Relaxed structures from a DFT study of these cases:
- an O vacancy with 2 N in place of 2 O beside it near the interface of amorphous Al2O3 on amorphous SiO2
- an O vacancy near the interface of amorphous Al2O3 on amorphous SiO2

They can include metastable forms and reference structures, such as a clean host or a free molecule. Learned potentials proposed many of the starting structures, and made any amorphous part.

A periodic cell (Al52N2O145Si35), relaxed in r2SCAN:
234
Lattice="11 0 0 0 11 0 0 0 24.3453" pbc="T T T"
Al 5.366 1.069 0.115
Al 2.324 8.471 0.058
Al 2.441 2.929 0.174
O 0.957 1.997 0.324
O 2.836 6.379 0.293
Si 7.05 7.484 0.282
O 4.118 8.799 0.327
O 4.053 2.208 0.498
Si 8.81 5.214 0.456
Al 5.906 4.892 0.638
O 2.289 10.367 0.558
Al 0.761 0.264 0.705
Al 10.444 2.868 0.843
O 9.391 1.567 1.176
O 7.557 4.417 1.186
O 5.987 6.62 1.221
Al 9.8 7.801 1.231
O 8.037 8.371 1.265
Al 3.759 10.137 1.564
O 5.115 0.264 1.735
O 9.467 6.092 1.684
O 1.817 8.082 1.716
O 2.561 3.652 1.82
Al 2.325 6.413 2.018
O 5.344 4.159 2.115
Al 4.119 2.956 2.201
O 10.851 3.595 2.406
O 0.542 10.95 2.465
Al 8.443 1.36 2.573
O 10.445 8.615 2.585
Al 7.37 9.172 2.847
O 7.448 10.917 2.822
Al 1.183 9.286 2.859
Al 7.043 4.182 3.049
Al 10.251 5.2 3.031
O 1.124 5.574 2.966
Al 5.365 6.87 2.966
O 5.76 8.548 2.98
O 7.01 2.341 3.122
O 3.001 10.011 3.138
Al 1.452 3.749 3.246
Al 5.888 0.902 3.314
O 3.63 6.509 3.275
O 4.355 2.004 3.665
O 8.676 4.455 3.735
Al 0.239 0.949 3.876
O 9.557 1.523 3.944
O 1.566 2.073 3.972
O 6.237 5.664 3.975
O 8.337 8.527 4.134
O 10.081 6.376 4.319
Al 10.139 8.106 4.349
O 2.764 4.11 4.471
O 0.92 8.639 4.483
Al 3.797 10.371 4.659
O 5.487 10.903 4.775
Al 3.051 5.778 4.885
Al 3.107 2.382 5.021
Al 9.42 2.558 5.372
O 10.838 3.605 5.379
Al 9.06 5.335 5.389
O 0.113 10.991 5.388
O 3.529 8.875 5.519
O 2.923 0.598 5.613
Al 6.149 5.999 5.812
Al 7.812 8.286 5.838
Al 1.862 8.391 5.905
O 7.885 6.482 5.979
O 8.381 3.749 6.122
O 4.33 5.777 6.071
O 1.951 6.649 6.058
O 6.012 7.815 6.181
O 9.775 8.503 6.201
O 7.815 10.09 6.264
Al 6.311 0.035 6.405
Al 9.582 10.516 6.416
Al 1.471 0.19 6.523
O 9.41 1.373 6.683
O 6.46 1.672 6.814
O 3.485 3.011 6.791
O 10.21 5.753 6.763
Al 4.548 8.445 6.894
Al 10.971 4.252 6.989
O 6.147 4.594 6.971
Al 7.148 3.178 7.223
O 1.484 9.575 7.198
Al 4.464 4.445 7.483
O 5.316 9.948 7.485
O 1.14 1.563 7.568
O 1.518 4.526 7.692
Al 10.012 7.15 7.785
Al 2.134 6.295 7.863
Al 2.219 2.93 8.04
O 3.279 8.023 8.061
O 10.116 10.639 8.135
Al 10.413 1.475 8.228
O 10.241 3.296 8.341
O 8.799 8.267 8.595
O 3.524 5.55 8.687
N 0.678 7.248 8.719
O 8.837 5.86 8.89
Al 1.903 8.902 8.872
O 7.601 3.362 8.975
O 4.839 3.618 9.091
Al 5.951 9.687 9.113
Al 9.029 9.86 9.249
O 7.432 10.572 9.263
Al 9.119 4.196 9.363
Al 7.79 7.119 9.46
O 6.191 7.982 9.617
O 2.248 10.595 9.708
O 1.99 2.755 9.78
O 5.157 0.015 10.005
O 10.86 1.194 10.082
Al 6.257 3.615 10.065
Al 4.263 5.13 10.257
Al 1.562 1.197 10.564
O 6.091 5.323 10.583
Al 0.646 6.992 10.586
O 2.046 8.091 10.63
Al 6.821 0.673 10.659
O 8.41 1.474 10.717
Al 3.685 10.611 10.791
O 9.607 10.076 10.85
O 9.707 4.284 10.991
Si 9.688 0.639 11.154
Al 1.793 3.84 11.236
O 4.236 6.774 11.185
O 7.885 7.151 11.208
O 6.095 2.356 11.344
Al 6.035 7.034 11.389
O 10.412 7.635 11.539
N 3.52 4.098 11.568
Si 3.224 7.908 11.749
O 2.846 0.779 11.816
O 1.188 5.554 11.786
O 4.007 9.271 11.791
O 1.016 2.52 12.115
O 6.796 10.658 12.055
Si 9.076 7.341 12.334
Si 9.197 4.423 12.515
O 7.698 3.881 12.626
O 10.148 0.922 12.674
Si 6.492 2.889 12.898
O 6.067 7.679 13.014
O 9.189 5.917 13.084
O 2.471 7.442 13.1
Si 3.75 3.867 13.194
Si 10.92 2.197 13.303
Si 3.245 0.903 13.433
Si 1.734 6.032 13.388
O 8.578 8.418 13.412
Si 6.301 0.092 13.497
O 10.105 3.552 13.517
O 5.338 3.817 13.549
O 4.693 0.281 13.572
O 6.865 1.608 13.808
O 3.196 2.451 13.821
O 2.79 4.957 13.974
Si 7.069 8.39 14.056
O 2.204 0.034 14.307
O 0.568 6.242 14.473
O 6.711 9.922 14.514
O 0.381 1.775 14.775
O 7.117 7.576 15.443
Si 1.193 0.562 15.468
Si 0.043 6.4 16.014
O 0.243 10.394 16.013
O 9.771 5.447 16.342
O 10.587 7.929 16.298
O 2.037 1.164 16.689
O 1.231 5.991 17.02
Si 6.888 7.726 17.023
Si 10.77 9.309 17.119
O 5.437 7.109 17.365
O 7.041 9.307 17.471
O 8.237 1.079 17.56
O 1.593 3.518 17.715
Si 8.927 5.449 17.738
O 7.865 6.656 17.737
O 3.096 7.95 17.849
O 8.315 3.924 17.88
O 9.459 9.819 17.891
Si 1.908 1.987 18.059
Si 1.884 5.044 18.15
Si 8.014 10.497 18.082
O 3.473 5.39 18.18
Si 4.189 6.847 18.312
O 0.806 9.097 18.329
Si 8.107 2.436 18.519
O 3.309 1.888 18.868
Si 2.29 8.894 18.865
O 3.048 10.302 18.93
O 0.785 1.28 19.027
O 9.892 5.926 18.953
O 6.604 2.241 19.13
O 1.238 5.244 19.635
O 7.422 10.764 19.589
Si 3.444 0.578 19.818
O 9.145 2.338 19.786
O 4.583 7.083 19.88
Si 6.441 0.961 20.13
O 4.949 0.397 20.266
Si 10.785 5.632 20.271
O 2.301 8.191 20.328
Si 0.816 1.103 20.66
O 2.363 0.738 21.041
O 9.878 4.551 21.062
Si 3.58 7.53 21.082
Si 9.786 2.966 21.15
O 10.767 0.042 21.253
O 0.338 2.502 21.305
O 0.047 6.724 21.41
O 6.753 1.491 21.597
O 3.244 6.267 22.013
O 4.298 8.664 21.996
O 9.88 8.843 22.114
O 8.942 2.52 22.456
Si 9.979 10.39 22.528
Si 0.008 7.788 22.618
Si 7.79 1.432 22.817
O 8.489 10.975 22.764
O 1.494 8.354 22.919
O 2.417 4.119 23.311
Si 5 9.217 23.316
O 5.094 10.793 23.344
Si 3.352 5.417 23.377
O 6.402 8.426 23.53
O 4.894 4.972 23.633
O 7.926 6.296 23.918
O 10.744 10.488 23.932
O 6.912 1.762 24.137
O 10.492 7.329 24.086
O 9.891 4.226 24.234

A periodic cell (Al52N2O145Si35), relaxed in r2SCAN:
234
Lattice="11 0 0 0 11 0 0 0 24.3453" pbc="T T T"
Al 5.341 1.024 0.121
Al 2.359 8.43 0.053
Al 2.471 2.923 0.171
Si 7.092 7.428 0.242
O 2.861 6.336 0.253
O 4.167 8.712 0.328
O 1.015 1.965 0.375
Si 8.876 5.174 0.441
O 4.056 2.18 0.513
Al 5.974 4.83 0.6
O 2.374 10.304 0.597
Al 0.866 0.224 0.753
Al 10.492 2.829 0.871
O 9.409 1.555 1.175
O 7.626 4.37 1.169
O 6.038 6.56 1.187
Al 9.816 7.786 1.228
O 8.055 8.337 1.227
Al 3.845 10.005 1.615
O 5.127 0.216 1.728
O 9.52 6.066 1.674
O 1.835 8.014 1.7
O 2.605 3.701 1.801
Al 2.354 6.34 1.98
O 5.407 4.125 2.091
Al 4.147 2.959 2.193
O 10.886 3.563 2.429
O 0.611 10.888 2.501
Al 8.491 1.291 2.577
O 10.478 8.579 2.59
Al 7.352 9.12 2.812
O 7.474 10.862 2.784
Al 5.394 6.815 2.921
O 5.717 8.521 2.884
Al 1.238 9.212 2.875
Al 7.097 4.14 3.026
Al 10.288 5.175 3.033
O 1.16 5.549 2.985
O 7.069 2.297 3.114
Al 1.49 3.709 3.24
O 3.656 6.463 3.237
O 3.045 9.894 3.172
Al 5.91 0.882 3.264
O 4.403 2.006 3.645
O 8.719 4.427 3.73
Al 0.321 0.888 3.922
O 1.649 2.018 3.919
O 9.604 1.391 3.961
O 6.294 5.645 3.95
O 8.293 8.365 4.05
Al 10.149 8.055 4.319
O 10.144 6.315 4.36
O 2.765 4.085 4.474
O 0.977 8.537 4.488
Al 3.834 10.288 4.681
O 5.516 10.835 4.667
Al 3.032 5.766 4.842
Al 3.153 2.343 5.005
Al 9.42 2.423 5.39
O 10.879 3.393 5.402
Al 9.095 5.27 5.389
O 0.264 10.919 5.441
O 2.992 0.542 5.619
O 3.509 8.817 5.624
Al 6.19 5.992 5.787
Al 7.896 8.257 5.803
O 4.366 5.74 5.954
O 7.943 6.435 6.007
Al 1.814 8.327 5.972
O 9.809 8.571 6.048
O 8.415 3.684 6.107
O 7.902 10.087 6.124
Al 6.448 0.069 6.218
O 1.972 6.596 6.165
O 6.066 7.787 6.173
Al 9.663 10.419 6.397
O 6.527 1.72 6.542
Al 1.59 0.115 6.586
O 9.503 1.257 6.703
O 3.535 2.951 6.731
O 10.236 5.534 6.798
Al 4.689 8.572 6.895
Al 10.945 3.976 7.029
O 6.131 4.622 7.026
Al 7.122 3.181 7.148
O 5.515 10.069 7.273
Al 4.382 4.513 7.353
O 1.648 9.485 7.376
O 1.246 1.424 7.691
O 1.536 4.233 7.663
Al 1.826 5.96 7.865
Al 9.897 6.686 8.058
Al 2.423 2.77 8.162
O 10.075 10.493 8.174
Al 10.479 1.299 8.291
O 10.166 3.105 8.399
O 3.449 5.774 8.547
O 3.972 8.726 8.541
O 8.78 8.047 8.584
O 7.431 3.211 8.948
O 8.642 5.62 8.906
N 0.527 6.711 8.851
O 4.489 3.637 8.992
Al 2.38 9.288 9.049
Al 5.694 9.663 9.001
Al 8.923 9.689 9.23
O 7.322 10.413 9.312
Al 9.008 3.962 9.409
Al 7.658 6.971 9.457
O 5.083 0.214 9.705
O 6.202 7.989 9.664
O 1.896 2.742 9.875
Al 5.997 3.654 9.879
O 2.425 10.825 9.934
O 10.856 1.051 10.169
Al 4.06 5.271 10.187
O 5.898 5.377 10.361
Al 6.706 0.696 10.505
O 1.974 8.192 10.493
Al 0.627 6.972 10.607
Al 1.581 1.214 10.75
O 8.32 1.345 10.854
O 9.46 9.956 10.851
O 9.745 4.157 10.971
Al 4.04 10.894 11.057
Si 9.64 0.497 11.183
O 5.977 2.47 11.19
O 4.113 6.863 11.174
O 7.821 6.947 11.214
Al 1.645 3.856 11.286
Al 5.933 7.098 11.304
N 3.387 4.205 11.542
O 10.346 7.624 11.484
Si 3.11 8.035 11.692
O 3.906 9.367 11.809
O 1.098 5.582 11.866
O 5.894 10.98 11.946
O 3.014 0.977 12.013
O 0.932 2.488 12.215
Si 9.039 7.256 12.285
O 7.577 4.051 12.401
Si 9.142 4.38 12.454
O 10.142 0.759 12.703
Si 6.413 3.016 12.706
O 5.996 7.828 12.889
O 2.271 7.604 13.001
O 9.272 5.854 13.059
Si 3.682 4.031 13.174
Si 10.775 2.103 13.345
O 8.542 8.362 13.332
O 5.283 3.913 13.434
Si 1.672 6.152 13.393
Si 6.082 0.293 13.52
O 9.84 3.384 13.497
O 6.845 1.737 13.604
Si 3.194 1.118 13.653
O 3.089 2.692 13.942
Si 7.03 8.488 13.923
O 2.85 5.21 13.965
O 4.601 0.51 14.124
O 6.821 10.081 14.244
O 2.076 0.207 14.37
O 0.532 6.315 14.508
O 0.158 1.78 14.868
O 6.974 7.738 15.34
Si 1.051 0.624 15.557
Si 10.975 6.462 16.03
O 0.205 10.378 16.082
O 10.42 7.96 16.308
O 9.764 5.431 16.352
O 1.875 1.246 16.774
Si 6.837 7.825 16.933
O 1.183 6.159 17.05
Si 10.69 9.3 17.172
O 5.4 7.21 17.318
O 7.022 9.401 17.387
O 8.19 1.151 17.586
O 7.823 6.725 17.586
O 1.635 3.664 17.656
Si 8.866 5.508 17.713
O 8.239 3.994 17.919
O 3.157 8.2 17.896
O 9.421 9.885 17.961
Si 1.865 2.144 18.099
Si 1.843 5.183 18.148
Si 7.971 10.562 18.081
O 3.412 5.582 18.201
Si 4.179 7.011 18.31
O 0.718 8.981 18.364
Si 8.045 2.499 18.558
O 3.296 1.977 18.84
O 9.8 6.053 18.927
Si 2.2 8.956 18.945
O 2.713 10.454 19.144
O 0.748 1.584 19.157
O 6.552 2.278 19.185
O 1.14 5.293 19.615
O 7.35 10.779 19.576
O 9.085 2.402 19.821
Si 3.358 0.727 19.875
O 4.63 7.175 19.871
Si 6.369 0.96 20.137
O 4.871 0.394 20.198
Si 10.698 5.735 20.239
O 2.287 8.137 20.341
Si 0.805 1.323 20.776
O 9.764 4.673 21.015
O 2.386 1.097 21.144
Si 3.597 7.523 21.079
Si 9.638 3.102 21.191
O 10.912 0.095 21.298
O 10.99 6.813 21.377
O 0.153 2.605 21.506
O 6.651 1.391 21.637
O 3.3 6.226 21.976
O 4.275 8.659 22.012
O 9.897 8.945 22.134
O 8.661 2.776 22.433
Si 10.997 7.846 22.613
Si 10.067 10.485 22.558
O 8.621 0.172 22.761
Si 7.726 1.511 22.822
O 1.504 8.347 22.924
O 2.459 4.078 23.275
Si 3.396 5.376 23.344
Si 5.029 9.163 23.32
O 5.127 10.736 23.358
O 6.431 8.355 23.48
O 4.935 4.925 23.613
O 7.976 6.237 23.892
O 10.817 10.505 23.972
O 10.473 7.347 24.062
O 6.863 1.772 24.162
O 9.983 4.196 24.243

A periodic cell (Al52N2O145Si35, charge +1, net moment 1 μB), relaxed in r2SCAN:
234
Lattice="11 0 0 0 11 0 0 0 24.3453" pbc="T T T"
Al 5.358 1.027 0.123
Al 2.366 8.422 0.053
Al 2.483 2.916 0.17
O 2.871 6.338 0.25
Si 7.099 7.426 0.253
O 4.171 8.722 0.348
O 1.024 1.966 0.382
Si 8.892 5.177 0.449
O 4.067 2.176 0.518
Al 5.993 4.827 0.604
O 2.361 10.305 0.595
Al 0.853 0.225 0.751
Al 10.503 2.833 0.874
O 9.432 1.551 1.192
O 7.646 4.37 1.182
O 6.048 6.556 1.199
Al 9.825 7.789 1.227
O 8.062 8.331 1.243
Al 3.83 10.032 1.603
O 5.136 0.216 1.733
O 9.539 6.067 1.683
O 1.834 8.007 1.7
O 2.622 3.703 1.803
Al 2.366 6.336 1.973
O 5.427 4.12 2.098
Al 4.165 2.957 2.19
O 10.901 3.572 2.435
O 0.606 10.882 2.501
Al 8.501 1.28 2.581
O 10.478 8.571 2.599
Al 7.369 9.107 2.828
O 7.485 10.852 2.797
Al 5.412 6.802 2.929
O 5.744 8.501 2.936
Al 1.237 9.21 2.866
Al 7.117 4.131 3.027
Al 10.307 5.182 3.041
O 1.189 5.552 3.014
O 7.084 2.289 3.128
Al 1.507 3.7 3.232
O 3.671 6.455 3.228
O 3.048 9.896 3.17
Al 5.921 0.875 3.262
O 4.412 2.004 3.648
O 8.738 4.427 3.739
Al 0.324 0.881 3.919
O 1.653 2.007 3.917
O 9.607 1.378 3.974
O 6.314 5.63 3.969
O 8.31 8.356 4.077
Al 10.157 8.049 4.328
O 10.164 6.307 4.387
O 2.765 4.071 4.486
O 0.973 8.554 4.49
Al 3.846 10.285 4.673
O 5.525 10.841 4.676
Al 3.019 5.763 4.806
Al 3.156 2.333 4.996
Al 9.43 2.402 5.402
O 10.895 3.353 5.439
Al 9.097 5.26 5.39
O 0.262 10.924 5.455
O 3.003 0.539 5.621
O 3.512 8.813 5.62
Al 6.19 5.978 5.793
Al 7.9 8.241 5.822
O 4.363 5.719 5.921
O 7.948 6.413 6.048
Al 1.816 8.335 5.963
O 8.411 3.668 6.099
O 1.962 6.598 6.143
O 9.819 8.549 6.079
Al 6.452 0.059 6.224
O 6.068 7.762 6.203
O 7.908 10.072 6.15
Al 9.671 10.404 6.406
Al 1.6 0.127 6.582
O 6.513 1.701 6.609
O 9.497 1.244 6.731
O 3.519 2.945 6.746
O 10.221 5.498 6.831
Al 4.684 8.56 6.889
Al 10.953 3.951 7.048
Al 7.132 3.174 7.142
O 6.108 4.607 7.079
Al 4.339 4.518 7.306
O 5.51 10.052 7.265
O 1.658 9.496 7.376
O 1.258 1.416 7.722
O 1.531 4.24 7.708
Al 1.798 5.979 7.831
Al 9.882 6.683 8.057
Al 2.422 2.774 8.194
O 10.083 10.471 8.192
Al 10.486 1.271 8.301
O 10.186 3.079 8.431
O 3.441 5.833 8.482
O 8.751 8.025 8.595
O 3.972 8.73 8.552
N 0.518 6.732 8.844
O 7.461 3.233 8.948
O 4.385 3.671 9.028
O 8.687 5.606 9.022
Al 2.387 9.322 9.037
Al 5.676 9.652 8.988
Al 8.904 9.677 9.218
O 7.307 10.405 9.292
Al 9.057 3.933 9.452
Al 7.648 6.96 9.489
O 5.071 0.218 9.668
O 6.186 7.981 9.688
Al 5.984 3.693 9.781
O 1.837 2.759 9.921
O 2.429 10.849 9.951
Al 4.01 5.318 10.092
O 10.851 1.031 10.206
O 5.824 5.378 10.345
Al 6.695 0.702 10.443
O 1.95 8.24 10.494
Al 0.595 7.048 10.582
Al 1.576 1.214 10.786
O 8.31 1.355 10.836
O 9.41 9.943 10.852
O 10.044 4.099 10.991
Al 4.054 10.915 11.041
O 5.923 2.478 11.071
Si 9.613 0.476 11.191
Al 1.215 3.889 11.228
O 4.043 6.826 11.205
O 7.763 6.902 11.252
Al 5.886 7.115 11.314
N 3.114 4.265 11.474
O 10.279 7.619 11.459
Si 3.084 8.066 11.688
O 3.933 9.367 11.762
O 5.877 0.032 11.913
O 1.077 5.67 11.87
O 3.047 1.015 12.014
O 7.674 3.987 12.112
O 0.898 2.454 12.286
Si 8.999 7.227 12.291
Si 9.216 4.334 12.424
Si 6.444 3.041 12.538
O 10.083 0.714 12.727
O 5.96 7.874 12.882
O 9.284 5.803 13.026
O 2.242 7.684 13.013
Si 3.668 4.031 13.13
O 5.288 4.01 13.155
Si 10.728 2.034 13.396
Si 1.658 6.224 13.384
O 8.522 8.309 13.362
Si 6.098 0.341 13.483
O 6.819 1.819 13.524
O 9.777 3.319 13.516
Si 3.22 1.125 13.658
O 2.904 5.276 13.824
O 3.159 2.719 13.929
Si 7.004 8.518 13.922
O 4.628 0.525 14.126
O 6.873 10.137 14.178
O 2.08 0.249 14.361
O 0.554 6.293 14.527
O 0.116 1.732 14.914
O 6.895 7.796 15.34
Si 1.07 0.611 15.589
Si 10.993 6.451 16.062
O 0.275 10.335 16.101
O 10.436 7.948 16.317
O 9.788 5.411 16.357
O 1.91 1.265 16.77
Si 6.832 7.842 16.944
O 1.216 6.15 17.055
Si 10.709 9.282 17.196
O 5.413 7.205 17.349
O 7.032 9.413 17.399
O 7.847 6.735 17.531
O 8.194 1.159 17.584
O 1.663 3.663 17.662
Si 8.869 5.506 17.711
O 8.23 4 17.914
O 3.163 8.193 17.913
O 9.435 9.897 17.947
Si 1.888 2.145 18.114
Si 7.985 10.573 18.091
Si 1.861 5.179 18.172
O 3.428 5.579 18.232
Si 4.191 7.012 18.341
O 0.717 8.951 18.396
Si 8.044 2.505 18.563
O 3.316 1.969 18.853
O 9.796 6.059 18.924
Si 2.208 8.949 18.965
O 2.713 10.451 19.144
O 0.762 1.577 19.153
O 6.551 2.276 19.186
O 1.133 5.288 19.619
O 7.372 10.79 19.588
O 9.09 2.409 19.817
Si 3.369 0.715 19.887
O 4.647 7.186 19.894
Si 6.375 0.962 20.145
O 4.883 0.375 20.202
Si 10.692 5.737 20.242
O 2.298 8.134 20.36
Si 0.812 1.325 20.778
O 9.753 4.678 21.015
O 2.391 1.088 21.149
Si 3.607 7.523 21.1
Si 9.646 3.105 21.189
O 10.906 0.108 21.302
O 10.993 6.814 21.375
O 0.169 2.62 21.489
O 6.649 1.407 21.643
O 3.311 6.216 21.979
O 4.274 8.657 22.039
O 9.902 8.946 22.126
O 8.683 2.766 22.437
Si 10.998 7.847 22.611
Si 10.061 10.484 22.555
O 8.61 0.162 22.758
Si 7.732 1.512 22.823
O 1.505 8.343 22.928
O 2.469 4.074 23.279
Si 3.408 5.369 23.348
Si 5.037 9.165 23.338
O 5.136 10.738 23.366
O 6.437 8.356 23.497
O 4.946 4.919 23.624
O 7.981 6.234 23.904
O 10.805 10.502 23.974
O 10.469 7.345 24.058
O 6.88 1.776 24.171
O 9.996 4.197 24.248

A periodic cell (Al52N2O145Si35, charge +1, net moment 1 μB), relaxed in r2SCAN:
234
Lattice="11 0 0 0 11 0 0 0 24.3453" pbc="T T T"
Al 2.306 8.418 0.029
Al 5.345 0.998 0.094
Al 2.421 2.857 0.097
O 2.827 6.304 0.214
Si 7.044 7.371 0.279
O 4.108 8.721 0.314
O 0.947 1.927 0.369
O 4.009 2.11 0.463
Si 8.83 5.121 0.485
Al 5.938 4.77 0.612
O 2.282 10.301 0.558
Al 0.758 0.189 0.763
Al 10.429 2.774 0.902
O 7.586 4.316 1.214
O 5.979 6.5 1.203
Al 9.77 7.724 1.242
O 9.395 1.468 1.255
O 8.007 8.269 1.272
Al 3.745 10.037 1.55
O 5.104 0.156 1.689
O 2.551 3.643 1.721
O 9.473 6.014 1.717
O 1.747 7.97 1.654
Al 2.294 6.303 1.932
Al 4.088 2.893 2.14
O 5.355 4.048 2.087
O 10.796 3.512 2.466
O 0.517 10.796 2.508
Al 8.442 1.211 2.642
O 10.412 8.461 2.644
O 7.436 10.767 2.846
O 1.096 5.505 2.935
Al 5.34 6.722 2.935
Al 7.327 9.014 2.88
Al 1.155 9.126 2.871
O 5.707 8.405 2.991
O 7.006 2.215 3.115
Al 1.441 3.656 3.136
Al 7.054 4.057 3.055
Al 10.215 5.117 3.089
O 2.972 9.814 3.107
Al 5.849 0.802 3.242
O 3.588 6.409 3.205
O 4.315 1.897 3.574
O 8.66 4.364 3.8
Al 0.232 0.8 3.931
O 1.536 1.958 3.852
O 6.234 5.54 3.959
O 9.522 1.302 4.055
O 8.259 8.218 4.114
O 2.707 4.009 4.355
Al 10.113 7.912 4.373
O 10.165 6.159 4.514
O 0.928 8.451 4.499
Al 3.755 10.18 4.609
O 5.436 10.704 4.618
Al 2.958 5.673 4.779
Al 3.039 2.249 4.89
O 2.912 0.438 5.523
Al 9.07 5.082 5.508
O 0.192 10.828 5.465
Al 9.387 2.213 5.57
O 3.453 8.707 5.568
O 10.842 3.167 5.652
Al 6.136 5.81 5.793
O 4.307 5.58 5.876
Al 7.874 8.06 5.865
O 7.878 6.25 6.049
Al 1.76 8.228 5.975
O 9.766 8.437 6.102
Al 6.372 10.901 6.131
O 8.357 3.488 6.198
O 1.918 6.494 6.174
O 7.805 9.881 6.237
O 6.014 7.597 6.333
O 6.467 1.541 6.443
Al 1.554 0.07 6.545
Al 9.611 10.223 6.492
O 3.345 2.846 6.559
Al 4.608 8.45 6.829
O 9.45 1.013 6.864
O 6.042 4.405 7.007
O 10.087 5.324 7.046
Al 7.024 2.956 7.2
Al 4.286 4.292 7.197
Al 10.871 3.783 7.26
O 5.328 9.982 7.252
O 1.663 9.447 7.356
O 1.261 1.276 7.781
O 1.486 4.139 7.819
Al 1.803 5.862 7.875
Al 2.47 2.679 8.206
O 10.118 10.208 8.294
Al 10.511 1.055 8.378
O 3.516 5.734 8.437
Al 9.808 6.357 8.415
O 3.747 8.285 8.454
O 10.143 2.827 8.606
O 4.141 3.281 8.753
O 8.575 7.702 8.848
O 7.348 2.662 8.933
N 0.548 6.641 8.933
Al 5.923 9.915 8.879
Al 2.331 9.278 9.011
O 7.5 10.561 9.14
Al 8.903 9.459 9.332
O 8.651 5.213 9.369
Al 4.519 6.871 9.358
O 5.207 0.409 9.511
Al 8.866 3.388 9.718
O 5.802 5.605 9.728
Al 7.436 6.461 9.694
O 5.94 8.257 9.698
O 2.62 10.789 9.911
Al 6.871 1.192 10.003
O 1.858 2.663 9.973
Al 4.807 4.055 10.133
O 0.002 0.762 10.297
O 1.961 8.292 10.578
O 8.578 1.604 10.713
Al 0.635 6.997 10.658
Al 1.702 1.122 10.797
Al 4.303 0.032 10.958
O 5.791 2.836 11.037
O 9.19 9.99 10.986
O 10.35 4.041 11.075
Si 9.666 0.482 11.242
Al 1.309 3.841 11.236
O 4.226 7.02 11.197
O 10.172 7.581 11.309
O 7.512 7.123 11.374
N 3.338 4.172 11.462
Al 5.843 8.027 11.521
O 4.198 9.383 11.61
O 6.107 0.265 11.709
Si 3.152 8.17 11.709
O 7.901 3.998 11.837
O 1.239 5.737 11.921
O 3.184 0.975 11.988
Si 8.936 7.287 12.265
O 1.043 2.424 12.385
Si 6.539 3.308 12.411
Si 9.408 4.365 12.387
O 10.068 0.79 12.778
O 9.262 5.85 12.951
Si 3.88 4.145 13.136
O 5.508 4.355 13.136
O 2.417 7.764 13.077
O 6.041 8.421 13.155
Si 6.336 0.546 13.304
O 6.902 2.079 13.385
Si 10.81 2.076 13.434
Si 1.801 6.281 13.421
O 8.673 8.379 13.397
Si 3.439 1.164 13.621
O 9.867 3.384 13.565
O 3.517 2.76 13.887
O 3.039 5.327 13.853
O 4.857 0.498 13.973
Si 7.275 8.879 14.065
O 7.297 10.519 14.084
O 2.3 0.355 14.401
O 0.652 6.359 14.523
O 0.222 1.737 14.937
O 7.16 8.175 15.48
Si 1.228 0.656 15.598
Si 0.04 6.506 16.052
O 0.457 10.345 16.07
O 9.8 5.5 16.325
O 10.505 8.01 16.301
O 2.014 1.307 16.812
O 1.241 6.16 17.053
Si 6.908 7.972 17.054
Si 10.791 9.351 17.167
O 5.463 7.296 17.295
O 8.221 1.238 17.597
O 7.887 6.806 17.586
O 7.04 9.494 17.645
O 1.689 3.68 17.709
Si 8.906 5.562 17.704
O 8.25 4.064 17.892
O 3.18 8.207 17.879
O 9.498 10.007 17.851
Si 1.932 2.166 18.168
Si 1.912 5.207 18.171
O 3.485 5.603 18.158
Si 8.064 10.674 18.166
Si 4.236 7.044 18.289
O 0.746 9.006 18.406
Si 8.067 2.582 18.568
O 3.346 2.005 18.933
O 9.859 6.049 18.917
Si 2.246 8.963 18.955
O 2.789 10.453 19.136
O 0.798 1.554 19.172
O 6.574 2.356 19.192
O 1.212 5.348 19.629
O 7.523 10.94 19.686
O 9.126 2.48 19.808
Si 3.42 0.708 19.914
O 4.675 7.184 19.852
O 4.952 0.384 20.174
Si 6.415 1.048 20.167
Si 10.75 5.751 20.242
O 2.326 8.123 20.332
Si 0.833 1.277 20.797
O 9.851 4.68 21.04
Si 3.631 7.497 21.068
O 2.413 1.025 21.174
Si 9.691 3.111 21.205
O 10.902 0.071 21.302
O 10.989 6.856 21.354
O 0.196 2.575 21.509
O 6.598 1.535 21.667
O 3.325 6.193 21.949
O 4.281 8.636 22.007
O 9.824 8.933 22.125
O 8.705 2.773 22.436
Si 10.004 10.473 22.54
Si 10.939 7.852 22.615
O 8.562 0.183 22.698
Si 7.715 1.548 22.823
O 1.445 8.358 22.91
O 2.439 4.038 23.222
Si 3.381 5.334 23.32
Si 5.018 9.139 23.325
O 5.153 10.709 23.328
O 6.398 8.305 23.517
O 4.91 4.869 23.615
O 7.931 6.178 23.932
O 10.715 10.479 23.972
O 10.414 7.326 24.057
O 6.867 1.774 24.181
O 9.936 4.146 24.281
